First-principles data

Mo2N(001) slab (β phase, Mo/N termination) with CH3C(C)CH3 adsorbed
functional: RPBE//rev-vdW-DF2
remark: the same calculation in rev-vdW-DF2 missed its lab check
formation energy (against CH4(g) and H2(g)): 3.72 eV

MgO [Fm-3m], P on Mg's site, charge +1, no free-carrier scattering, 1e20 defects/cm³
functional: PBEsol (partly with r2SCAN force constants) + T-matrix and Boltzmann transport
remark: the same calculation in r2SCAN missed its lab check on dopants that give free carriers
lattice thermal conductivity at 300 K (with only the defect's mass change): 53.3 W/(m K)

zinc blende GaAs, Mo replacing Ga, in the growth that favours it most, with chemical potentials relative to the elements of -0.36 eV for Mo and -0.65 eV for Ga
functional: r2SCAN with HSE06 band edges
remark: not checked against measurements
formation energy with Fermi level at valence band top (charge +1): 1.62 eV
formation energy with Fermi level at valence band top (charge 0): 2.58 eV
formation energy with Fermi level at valence band top (charge -1): 3.63 eV
formation energy with Fermi level at valence band top (charge -2): 5.50 eV
formation energy with Fermi level in mid gap: 2.30 eV

monoclinic HfO2, H interstitial defect next to a H interstitial defect, net spin 1 μB at charge +1 and 0 μB at charge 0, in a metastable form at charge 0
functional: hybrid DFT (HSE06)
remark: one charge is never the lowest (negative U); a lower electronic state was found; the host also self-traps holes; such values missed their lab check
emission width at 0 K (hole capture at charge 0): 0.48 eV